{"formula": "RbLi2BrCl2", "sg": "Immm", "case": "-1.6% uniaxial strain along [010]", "xc": "PBEsol", "atomic volume [Å³/atom]": 23.7}
{"formula": "C₄H₁₂AgN₂O₆", "sg": "C2/c", "xc": "rVV10", "atomic volume [Å³/atom]": 8.6}
{"formula": "Ba2ScSnO6", "sg": "P4/mmm", "case": "P4/mmm order with 67% unlike pairs", "xc": "PBEsol", "atomic volume [Å³/atom]": 14.2}
{"formula": "Cd₂Pb₃S₅", "sg": "I4/mmm", "xc": "r2SCAN", "atomic volume [Å³/atom]": 24.3}